Calculated properties

[r2SCAN+rVV10] LaAlO3 (amorphous), reaction Al-O + NH3 → Al-NH2 + H-O of one molecule with one Al-O bond, at one 1.78 Å bond picked for a low transition state and for a low product, with the attacked Al bonded to 4 O, and the leaving O to 3 Al and 1 La at angles of 91°, 92° and 175° to the bond (remark: a learned potential made the glass; other bonds change too): zero-point energy correction to the transition-state energy relative to the free gas and the empty glass = 0.02 eV, ZPE correction to the reaction energy (from the gas-phase molecule and pristine glass) = 0.10 eV
[r2SCAN] amorphous InGaZnO_x (In/Ga/Zn molar ratio 1/3/6), Ga atom (bonded to 4 O; to 5 O without the defect; 3.38 Å from the defect) at an O vacancy (charge +2; the missing O was bonded to 1 Ga and 2 Zn; nearest metals Zn at 2.3 Å, Zn at 2.4 Å, Zn at 2.9 Å, Ga at 3.0 Å and Ga at 3.1 Å) (remark: not checked against measurements; a learned potential made the glass; includes a lasting rearrangement of the glass; without the cell's charged background, about 0.2 eV higher per unit of positive charge; with the core hole its sign may differ): Ga 1s binding energy shift in the initial-state approximation, relative to the Ga mean in the pristine film = 0.38 eV, Ga 1s BE shift (initial state only, same atom, defective minus pristine) = 0.31 eV
[rev-vdW-DF2//r2SCAN+rVV10] bare Cu2O(111), reaction Cu* + CF3COOH(g) → Cu vacancy holding 1 H + Cu(CF3COO)(g) at a top Cu atom (originally bonded to 1 O), 1.24 nm² cell (remark: r2SCAN+rVV10 missed its lab check on which materials etch; its electronic state is in doubt): energy change of the overall reaction per etched atom = 2.00 eV
[DD-PBE0 on HSE06 geometries] Si2N2O (Cmc21), Ni on Si's site, charge 0, spin 2, about C1 symmetry, nucleus: Si with 1 O at 1.61 Å and 3 N at 1.71 to 1.76 Å, 3.1 Å from the atom with the most spin: atomic spin population (Voronoi partitioning) = 0.003 electrons
[HSE06+D3(BJ)] an O vacancy near the interface of amorphous HfO2 on monolayer WS2, 5.2 Å into the amorphous HfO2 from interface 1, at a site bonded to 4 Hf (remark: one site in one model; one charge is only metastable; includes a wider rearrangement of the stack; not converged with the cell's size; a lower structure may be missing; this method missed its lab check; includes rebonding): mass-weighted distortion ΔQ (+2/0) = 34.8 amu^½ Å
[HSE06 ΔSCF on r2SCAN+rVV10 geometries] Si(100)-(2×1), with one NH2 and one H on each dimer, and every NH2 on the same side of the row, F atom (in C4F6; bonded to C; one of 6 alike) of reacted hexafluorobutadiene (turned into C4H4F6N2 (with H4N2 from the slab, on Si)), coverage 0.85 per nm² (remark: not checked against measurements; other products may be lower): F 1s core-level shift vs. the mean of the 6 F atoms bonded to C in gas-phase C4F6 = -3.48 eV
[finite-field PBEsol] α-cristobalite SiO2(101) with 4.9 single silanols per nm², those unreacted O-H bonds that were held in place (4 per cell) around the step Hf-O-H* + GaMe3 → Hf-O-GaMe2* + CH4 (earlier: HfCl4 binds at O-H and loses Cl as HCl, then H2O replaces the grafted group's Cl with OH, releasing HCl (three times)), 1.6 nm² cell (remark: not checked against measurements; each bond is taken as a local mode): sum of the infrared intensities of their stretching vibrations before the step, for light polarized along the surface normal = 32 km/mol
[r2SCAN ΔSCF on r2SCAN+rVV10 geometries] (111)-oriented bixbyite In2O3 with a bare surface, Cl atom (in Cl3Ti; bonded to Ti, and to In of the surface) of reacted TiCl4 (split into Cl3Ti (on In and O) and Cl (on In)), adsorption density 0.56 nm⁻² (remark: its lab check passed, but had no case like this; other products may be lower): BE(Cl 2p3/2) relative to E_vac of the surface prior to adsorption (single-line experimental calibration) = 203.84 eV
[r2SCAN+rVV10//rev-vdW-DF2] reaction Ni(CH2CHCH2)(Cp)* → Ni(CH2CHCH)(Cp)* + H* on Ni-terminated δ-Ni2Si(100) (axes b < a < c) (remark: the same calculation in rev-vdW-DF2 missed its lab check; an adsorbate's ring lies on the surface, and has nearly left its metal): forward activation barrier from the adsorbed reactant = 0.44 eV
[ωB97M-V//ωB97X-D3(BJ)] gas-phase fragmentation [Fe(CO)4(N2)]⁺ → [Fe(CO)3(N2)]⁺ + CO (remark: not checked against measurements; far from the other functionals; the double hybrid and the other functionals disagree; a ground state's spin is unsure): energy of dissociation at 0 K = 0.69 eV
[PBEsol] hydroxylated α-Al2O3(1-102) surface with 4.1 terminal and 4.1 bridging OH groups per nm², band of the bend of OH bonded to three Al (the 2nd highest in wavenumber of 4 such; one mode per cell) at the reacting site after the step O-H* + HfCl4 → O-HfCl3* + HCl, slab model with a cell area of 1.2 nm² (remark: not checked against measurements; the product may have lower forms; rough, from few k-points): in-plane infrared intensity Ix + Iy per cell = 72 km/mol
[r2SCAN on r2SCAN+rVV10 geometries] pristine MgO(100), B atom (in B2H6; bonded to 3 H, and to O and 2 Mg of the surface) of reacted B2H6 (rearranged), adsorption density 0.71 nm⁻² (remark: other products may be lower): Bader effective charge of boron in the ground state = 1.96 e, Bader charge of B with the core hole (hole charge included) = 0.51 e, adsorbate's uptake of Bader electrons in response to core ionisation (overstates the charge transfer) = 0.49
[transition-state theory on RPBE//r2SCAN+rVV10] bare Cu(110) surface, reaction H2O → OH* + H* (dissociative adsorption), 1.08 nm² simulation cell (remark: r2SCAN+rVV10 missed its lab check on barriers): log₁₀ of the rate of crossing the barrier from the gas, per free site, in s⁻¹, at p = 1 Torr and T = 100 °C = -7.0, log₁₀ of the rate of crossing the barrier from the gas, per free site, in s⁻¹, at p = 1 Torr and T = 200 °C = -5.0, log₁₀ of the rate of crossing the barrier from the gas, per free site, in s⁻¹, at p = 1 Torr and T = 300 °C = -3.6, log₁₀ of the rate of crossing the barrier from the gas, per free site, in s⁻¹, at p = 1 Torr and T = 400 °C = -2.6
[PBE0-D3(BJ) on r2SCAN+rVV10 geometries] silicon-rich hydrogenated amorphous silicon nitride (SiN:H) with 13% H (modelled as Si52N56H16), one NH3 molecule, at one cell's lowest site, centred 2.41 Å from the nearest atom of the undisturbed glass, closest contact H to H 2.11 Å (remark: not checked against measurements; the glass is a bond-switching model; for the intact gas, which may also react with the glass): energy of solution from the gas phase (negative if energetically favourable) = -0.52 eV
[r2SCAN] O vacancy in the near-interface region of amorphous Al2O3 on (001)-oriented bixbyite In2O3, z = 0.0 Å into amorphous Al2O3, with z = 0 at interface 2 (remark: one site in one model; a metastable level in HSE06; the defect moves or rebonds away from this site; a nearby site is lower; a lower state of another sort isn't counted; the same calculation in HSE06 missed its lab check): ε(+1/0) above EV of bixbyite In2O3 = 1.56 eV
[HSE06 band edges on the r2SCAN+rVV10 line-up] short-circuited capacitor of wurtzite Al0.67Sc0.33N (0001) between a W(110) bottom electrode and an Al(111) top electrode, 8 cation planes thick, ordered alloy with zigzag chains of the rarer cation, bcc W and fcc Al strained to fit the film, abrupt single-domain model, polarized away from the top interface (remark: this method missed its lab check; an electrode reconstructed): Φn (P pointing away from the interface) = 1.34 eV, n-type Schottky barrier with polarisation pointing towards the interface = 1.83 eV, Φp (P pointing away from the interface) = 2.98 eV, Schottky barrier for holes ΦBp (P toward the contact) = 2.49 eV
[binary-encounter-Bethe (BEB) theory on G0W0 levels//ωB97X-D3(BJ)] gaseous IrO2H2, name: dihydridodioxoiridium (remark: not checked against measurements): 10 eV total electron ionisation (EI) cross-section = 0.0247 Å², 12 eV total electron ionisation (EI) cross-section = 0.173 Å², 15 eV total electron ionisation (EI) cross-section = 0.857 Å², 20 eV total electron ionisation (EI) cross-section = 2.82 Å², 30 eV total electron ionisation (EI) cross-section = 5.69 Å², 50 eV total electron ionisation (EI) cross-section = 8.27 Å²
[r2SCAN] amorphous InGaZnO_x (In/Ga/Zn molar ratio 1/3/2), Zn atom (bonded to 4 O; to 5 O without the defect; 2.53 Å from the defect) at an O vacancy (charge +2; the missing O was bonded to 1 In, 1 Ga and 2 Zn; nearest metals Ga at 2.0 Å, Zn at 2.1 Å, Zn at 2.5 Å, In at 2.7 Å and Ga at 3.5 Å) (remark: such values missed their lab check; a learned potential made the glass; includes a lasting rearrangement of the glass): C_Q (e²qQ/h) of ⁶⁷Zn = -18.7 MHz, electric field gradient asymmetry parameter = 0.59
[B3LYP-D4/C-PCM with no outer waters] monocation [In(C5H7O2)2(H2O)2]⁺ in water solution, octahedral, singlet, ligand bound by 4 carbonyl O; ligand, in any protonation state: acetylacetonate: shortest bond length from In to the ligand's carbonyl O = 2.129 Å, longest bond length from In to the ligand's carbonyl O = 2.144 Å, bond length R(In–OH₂) = 2.262 angstrom
[rev-vdW-DF2] Al(CH3)2 adsorbed on Al/Cu-terminated θ-CuAl2(101): net QTAIM charge on the adsorbate = 0.48 e, Δφ on adsorption at 1.41 nm² per adsorbate = -0.03 eV, highest harmonic vibrational frequency of the adsorbate = 3000 1/cm
[LAK on r2SCAN geometries] non-crystalline In-Zn oxide of metal composition In:Zn = 1:2, O atom (bonded to 1 In and 3 Zn at 1.94 to 2.10 Å) (the lower in coupling of 2 such), defect-free, melt-quenched sample 4 (remark: such values missed their lab check; a learned potential made the glass): ¹⁷O NMR quadrupolar coupling parameter C_Q = -3.12 MHz
[r2SCAN+rVV10] wurtzite-phase Zn0.67Mg0.33O (0001) layer between two grounded C-terminated TiC (111) contacts, 8 cation planes, zigzag-chain ordering, coherently strained B1 TiC, single domain, planes numbered from the P-tail interface (remark: not checked against measurements; the electrode is strained by up to 6.1%; an electrode reconstructed; an interface reacted): out-of-plane polar offset Δz(cation–anion) at cation plane 7 = 0.62 angstrom, out-of-plane polar offset Δz(cation–anion) at cation plane 8 = -1.13 angstrom
[HSE06] Al2O3 on Ga-terminated GaSb(001), Ga atom (bonded to 2 O at 1.95 Å and 1 Sb at 2.61 Å; 0.4 Å into the GaSb from the interface) in a stack (remark: one small model of the interface): IAO partial charge on Ga in the ground state = 0.60 e
[ωB97M-V//ωB97X-D3(BJ)] gas-phase protolysis Pt(MeCp)(CH3)3 + (CH3)2NNH2 → Pt(CH3N(CH3)NH)(MeCp)(CH3)2 + CH4 (remark: this method missed its lab check on activation energies): enthalpy of activation at 298 K (singlet pathway, from separated reactants) = 190.7 kJ mol⁻¹